Simulation summary

## triclinic AlHf6Ge13O38(AsO4) in P1
r2SCAN meta-GGA results
crystallographic density Dx: 5.37 g cm⁻³
E_hull (compound itself excluded from the hull): 78 meV per atom
energy of cohesion: 5.74 eV atom⁻¹

## orthorhombic La2Ag2Sn3 in Cmcm
r2SCAN meta-GGA results
crystallographic density Dx: 7.64 g cm⁻³
E_hull (compound itself excluded from the hull): 9 meV per atom
energy of cohesion: 3.99 eV atom⁻¹
DOS(EF): 0.26 per eV per atom

## monoclinic Ba2SrZrH2O4 in P21/c
r2SCAN meta-GGA results
crystallographic density Dx: 5.23 g cm⁻³
energy of cohesion: 5.28 eV atom⁻¹

## SrCuMg30O32 in P4/mmm
r²SCAN+U results
crystallographic density Dx: 3.77 g cm⁻³
E_hull (compound itself excluded from the hull): 47 meV per atom

## trigonal Ba2Sr3BiCuTi5O18 in P3
r2SCAN meta-GGA results
crystallographic density Dx: 6.00 g cm⁻³
energy of cohesion: 6.00 eV atom⁻¹

## tetragonal Nd4Si2O7Te2S in I41/amd
r2SCAN meta-GGA results
crystallographic density Dx: 6.15 g cm⁻³
E_hull (compound itself excluded from the hull): 38 meV per atom

## Rb2Co3Ni6In6Sn5 in R-3m
r²SCAN+rVV10 results
crystallographic density Dx: 7.34 g cm⁻³
E_hull (compound itself excluded from the hull): 84 meV per atom
DOS(EF): 0.41 per eV per atom

## hexagonal Ag35Se in P-6m2
r2SCAN meta-GGA results
crystallographic density Dx: 10.18 g cm⁻³
E_hull (compound itself excluded from the hull): 16 meV per atom
energy of cohesion: 2.85 eV atom⁻¹
DOS(EF): 0.26 per eV per atom

## tetragonal CsHf4Ti2Si10Te2 in P-4m2
r²SCAN+rVV10 results
crystallographic density Dx: 7.01 g cm⁻³
E_hull (compound itself excluded from the hull): 37 meV per atom
energy of cohesion: 5.45 eV atom⁻¹
DOS(EF): 0.26 per eV per atom

## orthorhombic Zr8O15H2 in Pmm2
r2SCAN meta-GGA results
crystallographic density Dx: 5.94 g cm⁻³
E_hull (compound itself excluded from the hull): 66 meV per atom
energy of cohesion: 7.05 eV atom⁻¹

## trigonal Be2PoTe in P3m1
r²SCAN+rVV10 results
crystallographic density Dx: 6.22 g cm⁻³
E_hull (compound itself excluded from the hull): 13 meV per atom
energy of cohesion: 3.46 eV atom⁻¹

## trigonal Ti12N13 in P-3m1
r²SCAN+rVV10 results
crystallographic density Dx: 5.33 g cm⁻³
E_hull (compound itself excluded from the hull): 74 meV per atom
energy of cohesion: 6.75 eV atom⁻¹
DOS(EF): 0.38 per eV per atom